DFT results

1. Cd2HgZnSe4 (cadmium mercury zinc selenide) in Amm2, neutral Se vacancy (V_{Se}) (next to 2 Cd and 2 Zn), pure-element reservoirs, 32-atom supercell: r2SCAN+D4 formation enthalpy 3.18 eV